Simulation summary

## orthorhombic CsTaMoO6 (cesium tantalum molybdenum oxide) (space group Ima2, no. 46)
DFT-r2SCAN results
optical permittivity ε_opt: 4.64
frequency of the softest optical mode at the Brillouin-zone center: -16 cm^-1
highest Γ-point phonon frequency including LO–TO splitting: 958 cm^-1

## rhombohedral TlBiS2 (thallium bismuth sulfide) (space group R-3m, no. 166)
DFT-r2SCAN results
optical permittivity ε_opt: 12.45
frequency of the softest optical mode at the Brillouin-zone center: 39 cm^-1
highest Γ-point phonon frequency including LO–TO splitting: 243 cm^-1
mean polar phonon frequency: 66 cm^-1

## ZrV2O7 (space group Pa-3)
DFT-HSE06 results
optical permittivity ε_opt: 3.52
frequency of the softest optical mode at the Brillouin-zone center: 56 cm^-1
highest Γ-point phonon frequency including LO–TO splitting: 1072 cm^-1
max. principal BEC of Zr: 7.72 e
maximum principal refractive index n_max: 1.88

## Na3F5 (space group P-3m1)
DFT-r2SCAN results
optical permittivity ε_opt: 2.01
frequency of the softest optical mode at the Brillouin-zone center: 62 cm^-1
highest Γ-point phonon frequency including LO–TO splitting: 681 cm^-1

## monoclinic AsPO4 (space group Cm, no. 8)
DFT-r2SCAN results
optical permittivity ε_opt: 3.33
frequency of the softest optical mode at the Brillouin-zone center: -79 cm^-1
highest Γ-point phonon frequency including LO–TO splitting: 1231 cm^-1

## trigonal ordered Rb0.5Na1.5SO4 (space group P-3m1, no. 164)
DFT-r2SCAN results
optical permittivity ε_opt: 2.29

## monoclinic PbSn2Br6 (lead tin bromide) (space group C2/m, no. 12)
DFT-r2SCAN results
optical permittivity ε_opt: 5.42

## monoclinic LiScC2N4 (space group C2/m, no. 12)
DFT-r2SCAN results
optical permittivity ε_opt: 4.13
frequency of the softest optical mode at the Brillouin-zone center: 161 cm^-1
highest Γ-point phonon frequency including LO–TO splitting: 2262 cm^-1

## defect chalcopyrite Al2CdS4 (space group I-4, no. 82)
DFT-r2SCAN results
optical permittivity ε_opt: 4.65
frequency of the softest optical mode at the Brillouin-zone center: 91 cm^-1
highest Γ-point phonon frequency including LO–TO splitting: 501 cm^-1

## rhombohedral KIO3
DFT-r2SCAN results
optical permittivity ε_opt: 3.41
frequency of the softest optical mode at the Brillouin-zone center: 86 cm^-1
highest Γ-point phonon frequency including LO–TO splitting: 807 cm^-1

## orthorhombic CsYZnSe3 (cesium yttrium zinc selenide) (space group Cmcm, no. 63)
DFT-r2SCAN results
optical permittivity ε_opt: 5.03

## Rb2Ti2O5 (space group C2/m)
DFT-HSE06 results
optical permittivity ε_opt: 3.19
frequency of the softest optical mode at the Brillouin-zone center: 55 cm^-1
highest Γ-point phonon frequency including LO–TO splitting: 948 cm^-1